Compound	System	Theory	Shortest H-Ta distance from the solute [Å]	Bader partial charge of the H impurity atom [e]	H solute Voronoi volume [Å3]
(11-22) twin boundary of WC-structure TaN doped with H on an interstitial site	ground-state solute position, one solute per 0.84 nm² of boundary	DFT (r2SCAN)	1.87	-0.53	14.2